Computed values

Compound; Space group; System; Theory; Remark; Result
FeSnF₄ (iron tin fluoride); P-1; -; r2SCAN+U shifted to the HSE06 gap; -; "n(589 nm) at 53° from c 1.79; refractive index n at 29° from [100] (λ = 589 nm) 1.81; RI at 589 nm (along b) 1.89"
Mo-Cr compound Mo₃Cr; Cmmm; -; r2SCAN; -; "number of electrons in occupied 4d states per Mo atom 5.2; molybdenum 4d band centre (filled states only, Fermi level at zero) -2.90 eV; number of electrons in occupied 3d states per Cr atom 5.0; chromium 3d band centre (filled states only, Fermi level at zero) -2.36 eV"
tetragonal cerium(III) vanadate; I4₁/amd; -; r2SCAN+U; -; "electric field gradient V_zz at V -4.93 ×10²¹ V/m²; V quadrupolar asymmetry parameter η_Q 0.00; absolute value of eQV_zz/h at the vanadium nucleus 6.19 MHz; highest pure quadrupole resonance frequency of vanadium 1.33 MHz; electric field gradient V_zz at O 1.97 ×10²¹ V/m²; O quadrupolar asymmetry parameter η_Q 0.52"
Li-Ba-Sn compound Li₄Ba₃Sn₈; C2/m; tin-119 Mössbauer spectra; r2SCAN; -; ⟨δ⟩ relative to CaSnO₃ or SnO₂ 2.17 mm/s
Ca₄AgAuN (calcium silver gold nitride); Cmcm; -; r2SCAN; -; "real part of the dielectric constant at a wavelength of 633 nm 0.20; imaginary part of the dielectric function at 633 nm 5.9"
Hf₂Nb₃Ge₄ (hafnium niobium germanide); P2₁/c; -; r2SCAN; -; "electric field gradient V_zz at Hf 8.40 ×10²¹ V/m²; Hf quadrupolar asymmetry parameter η_Q 0.33; absolute value of eQV_zz/h at the hafnium nucleus 685 MHz; highest pure quadrupole resonance frequency of hafnium 145 MHz"
TmYO₂(CN₂); P3m1; -; HSE06; 4f levels left out; theoretical smallest valence-to-conduction band separation at the same k-point 5.24 eV
AgSnO(PO₄); C2/c; -; HSE06; -; theoretical bandgap 3.19 eV
AgTi₂S₄ (silver titanium sulfide); Fd-3m; -; r2SCAN; -; "number of electrons in occupied 4d states per Ag atom 9.7; silver 4d band centre (filled states only, Fermi level at zero) -4.42 eV; number of electrons in occupied 3d states per Ti atom 2.6; titanium 3d band centre (filled states only, Fermi level at zero) -3.39 eV; number of electrons in occupied 3p states per S atom 4.7; sulfur 3p band centre (filled states only, Fermi level at zero) -3.97 eV"
EuHP₄O₁₂; P-1; -; r2SCAN; -; "elastic tensor component C44 29.3 GPa; elastic tensor component C55 21.0 GPa; elastic tensor component C66 41.0 GPa; elastic tensor component C14 4.8 GPa; elastic tensor component C15 -15.4 GPa; elastic tensor component C16 0.2 GPa"
Tl₂CdCl₄ (thallium cadmium chloride); Pbam; -; r2SCAN+rVV10; -; conduction-band effective mass 0.65 m_0
C10H9BrO3; P21; -; r2SCAN+rVV10; -; "number of electrons in occupied 2p states per C atom 2.7; occupied C 2p band center relative to the valence band maximum -5.25 eV; number of electrons in occupied 1s states per H atom 0.7; occupied H 1s band center relative to the valence band maximum -5.77 eV; number of electrons in occupied 2p states per O atom 4.4; occupied O 2p band center relative to the valence band maximum -4.53 eV"
Sr₂Cu₄Sb₃As; P-4m2; -; r2SCAN; -; ρ × λ (worst axis) 62.4 ×10⁻¹⁶ Ω m²
Ag₃(PO₄)₂; P1; -; r2SCAN; -; "electron effective mass m_e* at 15° from a 1.4 m_0; electron effective mass at 10° from the normal to the ab plane 2.9 m_0; electron effective mass at 10° from the b axis 6.5 m_0"
Ca-Mg compound CaMg; Pm-3m; -; r2SCAN; -; ΔH_f -0.08 eV/atom
Ta₄BS₅; C2/m; -; r2SCAN; -; "number of electrons in occupied 5d states per Ta atom 3.8; number of electrons in occupied 2p states per B atom 2.6; boron 2p band centre (filled states only, Fermi level at zero) -4.09 eV; number of electrons in occupied 3p states per S atom 4.5; sulfur 3p band centre (filled states only, Fermi level at zero) -4.19 eV"
Ca3Mn2Cu2As4; P-3m1; -; r2SCAN; -; "number of electrons in occupied 3d states per Mn atom 5.5; occupied Mn 3d band center relative to the valence band maximum -3.95 eV; number of electrons in occupied 3d states per Cu atom 9.8; occupied Cu 3d band center relative to the valence band maximum -3.50 eV; number of electrons in occupied 4s states per As atom 1.7; occupied As 4s band center relative to the valence band maximum -11.66 eV"
Ba2PdTeO6; C2/m; -; r2SCAN; -; "average volume of barium atoms by Bader partitioning 23.0 Å3; average volume of palladium atoms by Bader partitioning 14.4 Å3; average volume of tellurium atoms by Bader partitioning 8.5 Å3; average volume of oxygen atoms by Bader partitioning 13.4 Å3"
CsRbCo2Cl6; C2/c; -; r2SCAN+U+rVV10; -; ΔH_f -1.52 eV/atom
C₇H₁₀B₂O₅; P-1; -; r2SCAN+rVV10; -; bulk modulus K 16 GPa
ZrNb₃O₆ (zirconium niobium oxide); R-3; -; r2SCAN; -; "avg. Bader charge (Zr) 2.65 e; avg. Bader charge (Nb) 1.72 e; avg. Bader charge (O) -1.30 e"
Zr-Ti-Pb compound ZrTi₆Pb₄; R-3m; -; r2SCAN; -; magnetic moment per atom 0.00 μB per atom
K₃SiSe₃; C2/m; -; r2SCAN+rVV10; -; "ratio of bulk modulus to shear modulus 1.65; compressional wave velocity 3.68 km s⁻¹; transverse elastic wave velocity v_t 2.13 km s⁻¹; v_m 2.36 km s⁻¹; T_Debye 226 K; minimum phonon thermal conductivity 0.46 W m⁻¹ K⁻¹"
CaAl₂SiO₆; P2/c; -; HSE06; -; theoretical bandgap 6.60 eV